{"compound": "niobium carbide", "space_group": "Fm3̄m", "system": "silver replacing niobium", "method": "r2SCAN", "Bader charge of Ag [e]": 0.49, "magnetic moment of Ag [μB]": 0, "relaxation volume [Å³]": 3.1, "shortest Ag-C distance [Å]": 2.34}
{"compound": "tantalum diboride", "space_group": "P6/mmm", "system": "silver replacing tantalum", "method": "r2SCAN", "Bader charge of Ag [e]": 0.37, "magnetic moment of Ag [μB]": 0, "relaxation volume [Å³]": 3.4, "shortest Ag-B distance [Å]": 2.38, "shortest Ag-Ta distance [Å]": 2.94}
{"compound": "CoSi2", "space_group": "Fm-3m", "system": "Ag migration by the interstitial mechanism", "method": "r2SCAN", "Bader charge of Ag (at the transition state) [e]": -0.87}
{"compound": "NbAl3", "space_group": "I4/mmm", "system": "Ag migration by the vacancy mechanism, on Al's site, paired with a vacancy of Al", "method": "r2SCAN", "Bader charge of Ag (in the lowest state) [e]": -1.42, "magnetic moment of Ag (in the lowest state) [μB]": 0, "relaxation volume (in the lowest state) [Å³]": 1.0, "shortest Ag-Al distance (in the lowest state) [Å]": 2.68, "shortest Ag-Nb distance (in the lowest state) [Å]": 2.94}
{"compound": "one excess Ag atom in methyl-terminated silicate glass (SiCOH) having 2 methyl groups per 3 Si atoms", "system": "q = +1, cell-to-cell mean", "method": "r2SCAN", "remark": "the glass is a bond-switching model", "Bader charge of Ag (at the transition state of migration) [e]": 0.71, "net spin moment (at the transition state of migration) [μB]": 0.0, "distance from Ag to its nearest atom (at the transition state of migration) [Å]": 2.11, "strain energy of the glass (at the transition state of migration) [eV]": 0.53}
{"compound": "platinum dialuminide", "space_group": "Fm3̄m", "system": "silver replacing platinum", "method": "r2SCAN", "Bader charge of Ag [e]": -2.60, "magnetic moment of Ag [μB]": 0, "relaxation volume [Å³]": 4.2, "shortest Ag-Al distance [Å]": 2.64}